Calculated properties

SrRuCoO₆ (strontium ruthenium cobalt oxide) (No. 149), neutral Srᵢ, 27-atom cell, chemical potentials of the pure elements; GGA-PBEsol (remark: doubtful); formation energy -3.3 eV
AuCu₄ intermetallic (No. 12), neutral V_Cu, supercell size: 30 atoms, chemical potential limit: Au-rich; HSE (remark: doubtful: it includes the strain energy of another functional's geometry); formation energy 0.8 eV
Hf₂Ti₂S₅Se₃ (No. 6), neutral V_S (site 2 of 5), 24-atom cell, chemical potentials of the pure elements; HSE06+D3(BJ) (remark: doubtful: it includes the strain energy of another functional's geometry); formation energy 3.8 eV
NbWSi₃C₅ (No. 156), neutral V_C (site 3 of 5), 40-atom cell, chemical potentials of the pure elements; PET-OMAD-S (machine-learned potential); formation energy 2.5 eV
InGa₃AsSb₃ (No. 25), neutral As_Sb (site 3 of 3), 32-atom cell, chemical potentials of the pure elements; PET-OMat-S (machine-learned potential); formation energy -0.2 eV
Ga₅Al₃As₈ (gallium aluminum arsenide) (No. 1), neutral As_Ga (site 1 of 5), 32-atom cell, chemical potentials of the pure elements; r²SCAN; formation energy 2.2 eV
TiCoPdGa intermetallic (No. 119), neutral Co_Pd, 32-atom cell, chemical potentials of the pure elements; MACE-MPA-0 (machine-learned potential); formation energy 0.3 eV
Zn3Ga2Se6 (R3), neutral Ga vacancy (site 2 of 2), 44-atom cell, from the pure elements; r²SCAN; formation energy 4.6 eV